[PBE] (100)-oriented W2CoB2 surface in #71, 6.3 Å thin film (remark: doubtful: it includes the strain energy of another functional's geometry): γ_surf = 3.87 J/m^2
[PBE] (11-20)-oriented InAl2BSb4 surface in #160, 4.2 Å thin film (remark: doubtful: it includes the strain energy of another functional's geometry): γ_surf = 0.28 J/m^2
[PBEsol] (11-20)-oriented alpha-sodium cobalt oxide surface, 10.1 Å thin film: γ_surf = 1.79 J/m^2
[PBE] (100)-oriented TlGaSeTe surface in #127, 8.5 Å thin film: γ_surf = 0.11 J/m^2
[optB88-vdW] (100)-oriented LaYSi surface in #139, 8.9 Å thin film (remark: doubtful: it includes the strain energy of another functional's geometry): γ_surf = 1.12 J/m^2
[PET-OMat-S (machine-learned potential)] (010)-oriented NaLiSb2Se4 surface in #8, 8.6 Å thin film: γ_surf = 0.16 J/m^2
[LDA] vanadium dioxide(R), (001) facet, 5.4 Å thin film: γ_surf = 1.53 J/m^2
[PBE] (10-10)-oriented NiPd surface in #164, 9.3 Å thin film: γ_surf = 1.29 J/m^2
[PBEsol] (11-20)-oriented YAlN2 surface in #160, 5.1 Å thin film (remark: doubtful: it includes the strain energy of another functional's geometry): γ_surf = 1.19 J/m^2
[LDA] (010)-oriented InSc2N3 surface in #71, 9.1 Å thin film (remark: doubtful: it includes the strain energy of another functional's geometry): γ_surf = 1.29 J/m^2
[r2SCAN] (10-10)-oriented In6SbAs2P3 surface in #157, 13.0 Å thin film: γ_surf = 0.52 J/m^2
[PBE] (001)-oriented rock-salt zirconium mononitride surface, 6.8 Å thin film (remark: doubtful: it includes the strain energy of another functional's geometry): γ_surf = 1.31 J/m^2
[PBE] BiCu in P63/mmc, (11-20) surface, 8.8 Å film: γ_surf = 0.53 J/m^2
[r2SCAN] Hg2STe in R3m, (11-20) surface, 4.4 Å film: γ_surf = 0.10 J/m^2
[MACE-MPA-0 (machine-learned potential)] (010)-oriented Hg4S2SeTe surface in #8, 4.3 Å thin film: γ_surf = 0.07 J/m^2
[PW91] (110)-oriented NiCu2 surface in #71, 10.2 Å thin film (remark: doubtful: it includes the strain energy of another functional's geometry): γ_surf = 1.48 J/m^2
[LAK] (110)-oriented Si2CGe surface in #122, 5.3 Å thin film (remark: doubtful: it includes the strain energy of another functional's geometry): γ_surf = 1.42 J/m^2
[MACE-MPA-0 (machine-learned potential)] (100)-oriented TaMoN surface in #129, 7.7 Å thin film: γ_surf = 2.66 J/m^2
[optB88-vdW] (100)-oriented RbAuI3 surface in #12, 11.7 Å thin film: γ_surf = 0.24 J/m^2
[PBEsol] (100)-oriented TiIrO4 surface in #65, 9.6 Å thin film: γ_surf = 1.53 J/m^2
[LDA] (11-20)-oriented NbVN2 surface in #187, 8.6 Å thin film (remark: doubtful: it includes the strain energy of another functional's geometry): γ_surf = 3.02 J/m^2
[r2SCAN] (10-10)-oriented wurtzite indium(III) antimonide surface, 8.0 Å thin film (remark: doubtful: it includes the strain energy of another functional's geometry): γ_surf = 0.38 J/m^2
[r2SCAN] (110)-oriented La3PTe2 surface in #139, 6.3 Å thin film (remark: doubtful: it includes the strain energy of another functional's geometry): γ_surf = 0.48 J/m^2
[PBEsol+U] (001)-oriented WTiIr2O8 surface in #71, 9.8 Å thin film (remark: doubtful: it includes the strain energy of another functional's geometry): γ_surf = 0.99 J/m^2
[r2SCAN] rock-salt LaTe in Fm-3m, (110) surface, 9.0 Å film: γ_surf = 0.77 J/m^2
[EAM (force field)] iron (Fe) in #225, (001) facet, 13.6 Å thin film: γ_surf = 1.57 J/m^2; vs observed: Fe (phase not stated): mean surface energy 2 J/m² (high temperature, creep of wires)
[PET-OMAD-S (machine-learned potential)] GeSi2C2Sn in I-4m2, (100) surface, 5.3 Å film: γ_surf = 1.49 J/m^2
[LDA] (11-20)-oriented ordered Cd0.5Zn0.5O surface in #156, 5.1 Å thin film (remark: doubtful: it includes the strain energy of another functional's geometry): γ_surf = 1.16 J/m^2
[PET-OMat-S (machine-learned potential)] (010)-oriented CuInSeS surface in #9, 8.0 Å thin film: γ_surf = 0.35 J/m^2
[PBE] (001)-oriented orthorhombic lanthanum scandate surface, 11.4 Å thin film: γ_surf = 1.05 J/m^2
[PBEsol] RuIr in P-3m1, (0001) surface, 8.6 Å film: γ_surf = 2.34 J/m^2
[rev-vdW-DF2] (100)-oriented TaNiSi2 surface in #31, 6.1 Å thin film (remark: doubtful: it includes the strain energy of another functional's geometry): γ_surf = 1.46 J/m^2